Computed values

HfNb [Cmmm]; PBEsol (remark: without LO-TO splitting); highest phonon wavenumber at q = 0 (without LO–TO splitting) 126 1/cm
Cr3MnAl2 [P4mm]; PBEsol (remark: without LO-TO splitting); highest phonon wavenumber at q = 0 (without LO–TO splitting) 422 1/cm
CdAs2 [I4122]; PBEsol (remark: without LO-TO splitting); highest phonon wavenumber at q = 0 (without LO–TO splitting) 253 1/cm
TiNiIn5 [P4/mmm]; PET-OMat-S (machine-learned potential) (remark: without LO-TO splitting); highest phonon wavenumber at q = 0 (without LO–TO splitting) 184 1/cm
CuMgKS2 [P2/c], external pressure of 3 GPa; PET-OMat-S+D3(BJ) (machine-learned potential) (remark: without LO-TO splitting); highest phonon wavenumber at q = 0 (without LO–TO splitting) 432 1/cm
Bi3Ga4As [R3m]; r2SCAN (remark: without LO-TO splitting); highest phonon wavenumber at q = 0 (without LO–TO splitting) 237 1/cm
Pd5Ti3 [P4/mmm]; PBEsol (remark: without LO-TO splitting); highest phonon wavenumber at q = 0 (without LO–TO splitting) 267 1/cm
AlYO3 [R-3]; PBEsol (remark: without LO-TO splitting); highest phonon wavenumber at q = 0 (without LO–TO splitting) 669 1/cm
ordered Ga0.5Al1.5PBi [R3m], biaxially strained by -0.75% in the (0001) plane; SG4 (remark: without LO-TO splitting); highest phonon wavenumber at q = 0 (without LO–TO splitting) 418 1/cm
A15 Mo3Sn [Pm-3n], +0.8% biaxial strain in the (110) plane; HSE06 (remark: without LO-TO splitting); highest phonon wavenumber at q = 0 (without LO–TO splitting) 248 1/cm
Li2CdSiSe3Te [Cm]; PET-OMat-S (machine-learned potential) (remark: without LO-TO splitting); highest phonon wavenumber at q = 0 (without LO–TO splitting) 410 1/cm
Pd2PtMg [P4/mmm], biaxially strained by +2% in the (001) plane; r2SCAN (remark: without LO-TO splitting); highest phonon wavenumber at q = 0 (without LO–TO splitting) 258 1/cm
CoMn2Ni [P4/mmm], on the lattice of CoPt2Ni; r2SCAN (remark: without LO-TO splitting); highest phonon wavenumber at q = 0 (without LO–TO splitting) 281 1/cm
Ga2VTa [Amm2], biaxially strained by +0.8% in the (001) plane; r2SCAN (remark: without LO-TO splitting); highest phonon wavenumber at q = 0 (without LO–TO splitting) 307 1/cm
AsS2 [C2/m]; r2SCAN+D3(BJ) (remark: without LO-TO splitting); highest phonon wavenumber at q = 0 (without LO–TO splitting) 489 1/cm
SnGe3 [R-3m], +3% uniaxial strain along [11-20]; PBEsol (remark: without LO-TO splitting); highest phonon wavenumber at q = 0 (without LO–TO splitting) 260 1/cm